When the zinc indium gallium oxide Zn₄InGaO₇ [#194] is calculated with MACE-MPA-0+D3(BJ) (machine-learned potential), the elastic tensor component C44 is 41.94 GPa, the Hill-averaged Poisson ratio is 0.354, the v_L (polycrystal) is 5.916 km s⁻¹, the polycrystalline shear wave velocity is 2.813 km s⁻¹ and the Debye temperature (elastic) is 410.3 K.

When the Mo-Al compound Mo₂Al₃ [#139] is calculated with DFT (PBEsol), the elastic tensor component C44 is 100.9 GPa and the Hill-averaged Poisson ratio is 0.315.

When the Ti-Nb-Co compound Ti₄NbCo₅ [#123] is calculated with SevenNet-0 (machine-learned potential), the elastic tensor component C44 is 22.05 GPa and the Hill-averaged Poisson ratio is 0.447.

We ran PET-MAD-S 1.6 (machine-learned potential) on the Ru-Ag-Ga compound Ru₄AgGa₅ [#123] and found that its elastic tensor component C44 is 60.28 GPa, its Hill-averaged Poisson ratio is 0.306, its v_L (polycrystal) is 4.919 km s⁻¹, its polycrystalline shear wave velocity is 2.601 km s⁻¹ and its Debye temperature (elastic) is 358.7 K.

When the Co-Au-Cu compound CoAu₄Cu₅ [#156] is calculated with PET-OMat-S (machine-learned potential), the elastic tensor component C44 is 13.34 GPa, the Hill-averaged Poisson ratio is 0.415, the v_L (polycrystal) is 3.569 km s⁻¹, the polycrystalline shear wave velocity is 1.361 km s⁻¹ and the Debye temperature (elastic) is 188.0 K.

We ran PET-OMat-S (machine-learned potential) on the Co-Cu compound Co₃Cu [#187] and found that its elastic tensor component C44 is 60.56 GPa, its Hill-averaged Poisson ratio is 0.306, its v_L (polycrystal) is 5.510 km s⁻¹, its polycrystalline shear wave velocity is 2.911 km s⁻¹ and its Debye temperature (elastic) is 434.7 K.

We ran MACE-MPA-0 (machine-learned potential) on V2Mn3CoGe2 [R3m] and found that its elastic tensor component C44 is 74.36 GPa, its Hill-averaged Poisson ratio is 0.315, its v_L (polycrystal) is 6.047 km s⁻¹, its polycrystalline shear wave velocity is 3.146 km s⁻¹ and its Debye temperature (elastic) is 458.9 K.

When CaLiBi [P4/nmm] is calculated with PET-OMat-S (machine-learned potential), the elastic tensor component C44 is 25.36 GPa, the Hill-averaged Poisson ratio is 0.203, the v_L (polycrystal) is 3.423 km s⁻¹, the polycrystalline shear wave velocity is 2.090 km s⁻¹ and the Debye temperature (elastic) is 229.3 K.

When FeLuNO [#123] is calculated with HSE06 hybrid DFT, the elastic tensor component C44 is 84.82 GPa, the maximum atom-resolved spin moment is 3.558 μB, the Hill-averaged Poisson ratio is 0.255, the v_L (polycrystal) is 5.864 km s⁻¹, the polycrystalline shear wave velocity is 3.364 km s⁻¹ and the Debye temperature (elastic) is 484.6 K.

We ran PET-OMAD-S (machine-learned potential) on the scandium hafnium nitride Sc₂HfN₃ [#164] and found that its elastic tensor component C44 is 175.7 GPa, its Hill-averaged Poisson ratio is 0.182, its v_L (polycrystal) is 7.581 km s⁻¹, its polycrystalline shear wave velocity is 4.726 km s⁻¹ and its Debye temperature (elastic) is 692.9 K.

We ran PET-OMat-S+D3(BJ) (machine-learned potential) on Cd5Hg3S8 [P3m1] and found that its elastic tensor component C44 is 13.79 GPa, its Hill-averaged Poisson ratio is 0.376, its v_L (polycrystal) is 3.679 km s⁻¹, its polycrystalline shear wave velocity is 1.639 km s⁻¹ and its Debye temperature (elastic) is 187.1 K.

When the barium nickel palladium antimonide Ba₂Ni₂Pd₂Sb₃ [#119] is calculated with PET-OMat-S (machine-learned potential), the elastic tensor component C44 is 23.22 GPa, the Hill-averaged Poisson ratio is 0.331, the v_L (polycrystal) is 3.677 km s⁻¹, the polycrystalline shear wave velocity is 1.849 km s⁻¹ and the Debye temperature (elastic) is 211.6 K.

We ran SevenNet-0 (machine-learned potential) on Al₂Ga₃P₄As [#160] and found that its elastic tensor component C44 is 27.11 GPa, its Hill-averaged Poisson ratio is 0.322, its empirical Vickers hardness estimate is 4.583 GPa, its v_L (polycrystal) is 5.668 km s⁻¹, its polycrystalline shear wave velocity is 2.905 km s⁻¹ and its Debye temperature (elastic) is 349.3 K.

We ran r2SCAN meta-GGA on the Mg-Rh-Ga compound Mg₃Rh₄Ga [#123] and found that its elastic tensor component C44 is 84.29 GPa, its Hill-averaged Poisson ratio is 0.275, its v_L (polycrystal) is 5.538 km s⁻¹, its polycrystalline shear wave velocity is 3.085 km s⁻¹ and its Debye temperature (elastic) is 420.5 K.

We ran vdW-DF-cx on the Li-Pd-In compound Li₂PdIn [#216] and found that its elastic tensor component C44 is 42.93 GPa and its Hill-averaged Poisson ratio is 0.347.

We ran MACE-MPA-0 (machine-learned potential) on Hf8Si [I4/mmm] and found that its elastic tensor component C44 is 59.90 GPa, its Hill-averaged Poisson ratio is 0.363, its v_L (polycrystal) is 3.641 km s⁻¹, its polycrystalline shear wave velocity is 1.690 km s⁻¹ and its Debye temperature (elastic) is 205.7 K.